Computed values

With ωB97M-V//ωB97X-D3(BJ), we obtain for gaseous Ru(MeCp)2 (name: bis(methylcyclopentadienyl)ruthenium) (remark: not checked against measurements) an adiabatic ionisation potential (AIP) of 6.92 eV.
With rev-vdW-DF2, we obtain for the SiOC(CF3)(CHC(CF3)(O)) adsorbate on Ir(111) (remark: some starts fell apart, so it may be short-lived) an adsorbate net charge from Bader charge analysis of 0.33 e, a ΔΦ (after minus before adsorption) at one adsorbate per 1.61 nm² of 0.14 eV and a highest harmonic vibrational frequency of the adsorbate of 3053 1/cm.
With r2SCAN + T-matrix and Boltzmann transport, we obtain for Nb on Zn's site in ZnInGaO4 in R3m (ordered model, charge +3, no free-carrier scattering, 1e20 defects/cm³, 300 K, relaxation-time approximation) (remark: this method missed its lab check on dopants that give free carriers; the defect's scattering is probably a little low; the real, disordered material conducts heat much less well) a frequency below which phonons carry 50% of the heat of 1.3 THz and a phonon MFP at 50% thermal conductivity accumulation of 230 nm.
Calculations on the aqueous conversion of [Si(C7H4O3)(OH)3]⁻ (trigonal bipyramidal, singlet, ligand bound by 1 carboxyl O and 1 phenolic O) to [SiO(C7H4O3)(OH)]⁻ (tetrahedral, singlet, ligand bound by 1 carboxyl O and 1 phenolic O) (balanced by liquid water; ligand, in any protonation state: salicylate) with LC-ωPBE-D3(BJ)/SMD//B3LYP-D4 with no outer waters (remark: not checked against measurements) yield a Gibbs energy change under standard-state conditions at 25 °C of 25.0 kJ mol⁻¹.
Calculations on a slab model of the orthorhombic Pca21 HfO2 (010) surface (free-standing, 4 cation layers) (polar axis along c, 2 O per surface replaced by 2 F each, per 26 Å² cell) with one-shot HSE06 on r2SCAN+rVV10 orbitals and geometries (remark: this method missed its lab check; it may have no barrier to the lower form; only metastable; the k-mesh can miss a band edge) yield an IE from the bulk valence band edge (higher-E_vac face) of 10.85 eV and an ionization energy from the bulk VBM at the surface with the lower vacuum level of 8.54 eV.
Calculations on the silicon vacancy (V_Si) in low quartz (silicon(IV) oxide) (spin-polarized, total moment 1 μB at charge state -1 and 0 μB at charge state -2, not the lowest-energy structure but a metastable one at charge state -1) with HISS (remark: one charge is never the lowest (negative U); such values missed their lab check) yield an Eem^vert (e⁻ capture, initial q = -1) of 2.80 eV, a Franck-Condon photoionization energy for electron release from charge -2 of 5.69 eV, a vertical luminescence energy for valence-band hole capture, initial defect charge -2 of 3.29 eV and an E_abs for hole photoemission to the valence band from q = -1 (vertical) of 6.17 eV.
With r²SCAN, we obtain for an interstitial boron atom (B_i) in w-aluminium nitride (charge state +3) an on-site IFC of B (softest axis) of 15.7 eV/Å², an intermediate principal value of the onsite force-constant tensor Φii of the boron atom of 33.9 eV/Å² and an on-site spring constant k_max of boron in the direction of greatest stiffness of 33.9 eV/Å².
Calculations on gaseous CClBrI2 (name: bromochlorodiiodomethane) with ωB97M-V without VV10//ωB97X-D3(BJ) (remark: not checked against measurements) yield an isotropic static electronic polarizability of 17.2 Å³.
With HSE06 + Boltzmann transport with a constant mean free path, we obtain for tetragonal SnNi2Hf2 in P42/mnm, tetragonal (r²SCAN geometry) (remark: the same calculation in r2SCAN missed its lab check; the mean Hall coefficient's sign depends on the scattering that is assumed) an ordinary Hall coefficient for B ∥ a and ωcτ ≪ 1 at 295 K (RH < 0 for electrons) of -6.57 ×10⁻¹⁰ m³/C, a low-field ordinary Hall coefficient RH at 295 K for B ∥ c of 13.4 ×10⁻¹⁰ m³/C and an ordinary ⟨RH⟩ (295 K, B → 0, orientation average) of 0.091 ×10⁻¹⁰ m³/C.
With r2SCAN on r2SCAN+rVV10 geometries, we obtain for a Cl atom (bonded to Si of the surface; one of 3 alike) of reacted GaCl3 (split into Ga (on Si) and 3 × Cl (on Si)) on clean (100) surface of silicon with p(2×2) ordering of buckled dimers (surface concentration Γ = 0.85 nm⁻²) (remark: other products may be lower) a ground-state Bader charge of Cl of -0.76 e, a Bader charge on Cl in the core-hole state, including the charge of the hole of -0.05 e, a number of electrons gained by the adsorbate on core-hole formation from Bader analysis, which overestimates the charge transfer of 0.22 and a spread of the Cl 2p3/2 initial-state shifts across like atoms (highest minus lowest) of 0.29 eV.
With HSE06 on r2SCAN geometries, we obtain for an O atom (bonded to 4 Zn; 2.63 Å from the defect) at an O vacancy holding one H (charge -1; as H on metal; the missing O was bonded to 4 Zn; nearest metals Zn at 1.8 Å, Zn at 1.8 Å, Zn at 2.2 Å, Zn at 2.7 Å and Zn at 3.3 Å) in amorphous Ga-Zn oxide (Ga:Zn = 1:5) (remark: such values missed their lab check; a learned potential made the glass; metals trap two of the electrons, and in HSE06 such forms are almost never as stable as charge +1) a ¹⁷O quadrupole coupling constant (C_Q) of -2.08 MHz.
Calculations on the Zr vacancy on the Si/Zr-terminated (001) surface of CrB-type ZrSi (bulk-terminated surface) with r²SCAN (remark: this method missed its lab check on pure metals' adatoms; uses lower magnetic states in which it wasn't relaxed; this ideal face wouldn't be stable in equilibrium) yield a migration barrier parallel to [100] of 2.31 eV and an activation energy Q for [100] diffusion, formation plus migration, at exact stoichiometry and 300 °C of 2.95 eV.